{"compound": "BaBiAs", "space_group": "P21/m", "method": "r2SCAN+rVV10", "resistivity times mean free path along worst axis [×10⁻¹⁶ Ω m²]": 243}
{"compound": "ThMn2Ge2", "space_group": "#139", "method": "r2SCAN", "net moment [μB per atom]": 0.00}
{"compound": "Sr2Fe4CP3", "space_group": "Amm2", "method": "r2SCAN", "mean Bader basin volume (Sr) [Å³]": 18.4, "mean Bader basin volume (Fe) [Å³]": 11.5, "mean Bader basin volume (C) [Å³]": 15.3, "mean Bader basin volume (P) [Å³]": 22.3}
{"compound": "CrB3", "space_group": "#166", "method": "r2SCAN", "energy above hull [meV/atom]": 71, "cohesive energy [eV/atom]": 5.74, "density [g/cm³]": 4.29}